compound & symmetry & method & remark & magnetic moment [μB/atom] \\
\hline
Mg$_{3}$Mn$_{4}$Si$_{4}$ & Immm, #71 & DFT-r2SCAN & - & 0.00 \\
ZnGaAlO$_{4}$ & Cmcm, #63 & DFT-r2SCAN & - & 0.00 \\
Sm$_{3}$Hg$_{5}$Cd & P6$_{3}$/mcm, #193 & DFT-r2SCAN & 4f moments left out & 0.00 \\
Ca$_{7}$Cu$_{16}$MnS$_{16}$ & P$\bar{3}$m1, #164 & DFT-r2SCAN & - & 0.00 \\
PtSn$_{7}$W$_{8}$O$_{32}$ & C2, #5 & DFT-r2SCAN & - & 0.00 \\
InP$_{3}$O$_{9}$ & Cc, #9 & DFT-HSE06 & - & 0.00 \\
U8AlSb8Te7 & I4mm & r2SCAN+rVV10 & the magnetic order is undecided & 1.01 \\
Ti2Al & P63/mmc & DFT-r2SCAN & - & 0.00 \\
Y$_{8}$Sc$_{7}$MoO$_{24}$ & P$\bar{1}$, #2 & r2SCAN0 & the magnetic order is undecided & 0.00 \\
In$_{31}$SnN$_{32}$ & Pm$\bar{3}$m, #221 & DFT-r2SCAN & - & 0.00 \\
Co5Al4Si & P4/mmm & DFT-r2SCAN & the magnetic order is undecided & 0.17 \\
Dy2Be2GeO7 & P-421m & DFT-r2SCAN & 4f moments left out & 0.00 \\
AgZn$_{2}$GaO$_{4}$ & Pmn2$_{1}$, #31 & DFT-r2SCAN & - & 0.00 \\
Sr$_{3}$(BO$_{3}$)$_{2}$ & R$\bar{3}$c, #167 & DFT-r2SCAN & - & 0.00 \\
Al$_{2}$Hf$_{5}$N$_{3}$ & R$\bar{3}$m, #166 & DFT-r2SCAN & - & 0.00 \\
YSb3Se6 & R3m & DFT-r2SCAN & - & 0.00 \\
Zr$_{7}$VMo$_{8}$O$_{32}$ & C2, #5 & r2SCAN+U & - & 0.35 \\
Cr$_{8}$Ru & I4/mmm, #139 & DFT-PBEsol & the magnetic order is undecided & 0.00 \\
Tl$_{2}$AsSe & P4/mmm, #123 & DFT-r2SCAN & - & 0.00 \\
CuHgTe$_{2}$ & I$\bar{4}$2d, #122 & r2SCAN+rVV10 & - & 0.00 \\
Ca$_{2}$NdSbO$_{6}$ & P2$_{1}$/c, #14 & DFT-r2SCAN & 4f moments left out & 0.00 \\
CrSi$_{28}$C$_{3}$ & I$\bar{4}$3m, #217 & B3LYP & - & 0.00 \\
NbTe16Se7O56 & Cm & HSE06+D3 & - & 0.00 \\
Hg(NO3)I & Pnma & r2SCAN+D4 & - & 0.00 \\
Sr$_{2}$Ti$_{2}$O$_{5}$ & P4/mmm, #123 & DFT-r2SCAN & - & 0.00 \\
LaIn4 & Imma & DFT-r2SCAN & - & 0.00 \\
CaZn$_{2}$Si$_{2}$ & C2/m, #12 & r2SCAN+rVV10 & - & 0.00 \\
RaNiO$_{3}$ & P6$_{3}$/mmc, #194 & r2SCAN+U & - & 0.00 \\
La3Ag4Si4 & Immm & DFT-r2SCAN & - & 0.00 \\
V3W4Mo4 & I4/mmm & DFT-r2SCAN & - & 0.00 \\
HfTe$_{3}$ & P2$_{1}$/m, #11 & optB86b-vdW & - & 0.00 \\
Ag$_{2}$CdGeS$_{4}$ & Pc, #7 & DFT-r2SCAN & - & 0.00 \\